Task: estimate the PBEsol result for N at the Σ17 (530)[001] symmetric tilt boundary in bcc Mo (A = 0.87 nm² per solute) (remark: the same calculation in r2SCAN missed its lab check).
Answer: segregation energy from an interstitial site in bulk Mo (negative if bound) (most stable site) -1.89 eV

Q: What does PBEsol give for H at the coincidence interface of Mo(110) with N-terminated TiN(111) (one solute atom per 0.98 nm², matched at 14:13 surface cells, rotated by 0.8°, TiN strained by 0.2% and -2.7%) (remark: not checked against measurements; an idealized interface, with no sites tried inside the TiN)?
A: The segregation energy from an interstitial site in bulk Mo (negative if bound) (most stable site) is -0.78 eV.

Task: estimate the PBEsol result for C at the Mo(110)/Ti(0001) coincidence interface (one impurity atom per 1.05 nm², near-coincidence match of 15:14 surface cells, in-plane rotation 0.4°, misfit accommodated by straining the titanium 1.4% and -0.6%) (remark: not checked against measurements; an idealized interface, with no sites tried inside the Ti; the partner has distorted).
Answer: segregation energy from an interstitial site in bulk Mo (negative if bound) (most stable site) -2.63 eV

Task: estimate the r2SCAN result for B at the coincidence interface of Mo(110) with N-terminated wurtzite AlN(000-1) (most stable interstitial site, one solute atom per 0.84 nm², matched at 6:5 surface cells, rotated by 19.5°, AlN strained by 1.4% and -0.6%) (remark: not checked against measurements; an idealized interface, with no sites tried inside the AlN).
Answer: segregation energy from an interstitial site in bulk Mo (negative if bound) -1.43 eV